DFT results

We ran transition-state theory on ωB97M-V//r²SCAN+rVV10 on Mo(CO)6 adsorbed on a full inhibitor layer of 2,2,6,6-tetramethyl-3,5-heptanedione (enol) (bound by Hthd + NH2* → C11H19O2* + NH3; 1.7 per nm²) on amorphous Si₃N₄ with surface densities of 4.3 NH₂ and 4.3 NH per nm² (supercell area 1.16 nm², p_gas = 10 Pa) (remark: not checked against measurements; one patch of a glass that a learned potential made; the slab has a lower form; with estimated vibrations) and found that its common logarithm of the fraction of sites occupied by the intact molecule at equilibrium at 250 °C, disregarding reactions is -8.5.